Calculated properties

Within HSE, aluminum titanate (Al2TiO5) in Pbam is found to have a computed band gap of 3.02 eV. Mg3Se4 in P-3m1 (gap: G0W0, wavelength: 193, period: 100, width: 30, height: 150) was studied in Meep, on r2SCAN+rVV10 with the gap of G0W0@r2SCAN, where its wire-grid extinction ratio at 193 nm equals 35.8 dB and its wire-grid transmittance at 193 nm equals 13 %. Ti2TaVC4 in I-4m2 was studied in r²SCAN, where its formation energy equals -0.82 eV per atom. dicobalt silicide (Co2Si) in Fm-3m was studied in r²SCAN (remark: the magnetic order is undecided), where its largest atomic moment equals 0.54 μB, its magnetisation equals 0.00 T, its size of the spin polarisation at Fermi level equals 0.00 % and its lead of parallel spins over the best other order equals -3 meV per magnetic atom.